compound  space group  system  method  remark  result
In2GaAlN4  Pm  +1% strain applied along the [010] axis  r2SCAN  -  a-axis lattice constant 5.471 Å; cell length b 3.370 Å; unit-cell parameter c 5.760 Å; D_calc 5.980 g/cm3; mean nearest-neighbor separation 1.966 Å; min. Al–1NN distance 1.861 Å
CrFeBAs  Pmn21  -  PBE  doubtful  total magnetic moment per atom 0.55 Bohr magnetons per atom